Computed values

Q: What does r²SCAN + T-matrix and Boltzmann transport give for Rh on Si's site in zinc-blende GeSi (space group F-43m) (ordered model, neutral, 1 unpaired electron) (remark: this method missed its lab check; leaves out scattering by the defect's spin or reorientation; rough, as it's largely extrapolated to long waves; rough, as its electronic state depends on the k-points; the real, disordered material conducts heat much less well)?
A: The lattice thermal conductivity at room temperature for a defect concentration of 1 × 10²¹ cm⁻³ is 8.13 W/(m K).

Q: What does r²SCAN+rVV10 give for the reaction Zn(C2H5)2(g) → ZnC2H5* + C2H5* (dissociative adsorption; ZnC2H5 goes to the N rest atom and C2H5 to the Al adatom) at an adatom and the nearest rest atom (bare Al and bare N) on clean AlN(000-1) surface with aluminum adatoms in a (2×2) arrangement (1.00 nm² simulation cell)?
A: The ZPE contribution to the adsorption energy of the precursor state before reaction is -0.03 eV and the ΔE_ZPE of the product state, referenced to the separated reactants is -0.02 eV.